crystal & space group & method & remark & energy of formation [eV per atom] \\
\hline
FrTlIBr & P2/m, monoclinic & PBEsol & - & -1.23 \\
ordered Hg$_{0.25}$Mg$_{0.75}$Te$_{0.5}$Se$_{0.5}$ & Amm2, orthorhombic & r²SCAN & - & -0.98 \\
Pb2Cd2S3Se & R-3m & r²SCAN & - & -0.69 \\
ZnS$_{2}$C$_{2}$O$_{6}$F$_{6}$ & R$\bar{3}$, rhombohedral & LDA & doubtful: it includes the strain energy of another functional's geometry & -1.71 \\
AgAu3C4N4S4 & Pm & PET-OMAD-S+D3(BJ) (machine-learned potential) & - & 0.41 \\
In4Al2As3Bi3 & P3m1 & vdW-DF3-opt2 & doubtful: it includes the strain energy of another functional's geometry & -0.02 \\
CaAg2Cu4 & I4/mmm & PET-OMAD-S (machine-learned potential) & - & 0.00 \\
MgLaCd$_{2}$ & Fm$\bar{3}$m, cubic & r²SCAN & - & -0.37 \\
CsLaSTe & R3m & WC & - & -1.67 \\
mercury indium selenide & P$\bar{4}$2m, tetragonal & r²SCAN+D3(BJ) & - & -0.58 \\
Rb$_{2}$SrCd$_{2}$S$_{4}$ & C2/m, monoclinic & PET-OMAD-S (machine-learned potential) & - & -1.19 \\
Sn$_{7}$Ge$_{6}$PbSi$_{2}$ & Pm, monoclinic & optB88-vdW & doubtful: it includes the strain energy of another functional's geometry & 0.12 \\
K$_{2}$PtP$_{2}$ & Cmcm, orthorhombic & r²SCAN & - & -0.66 \\
SrMgOTe & P6$_{3}$mc, hexagonal & HSE06 & - & -2.01 \\
BaSrGa2Al2 & P4mm & SevenNet-0 (machine-learned potential) & - & -0.41 \\
ordered K$_{0.5}$Rb$_{0.5}$Te$_{0.5}$Se$_{0.5}$ & P3m1, trigonal & WC & - & -0.84 \\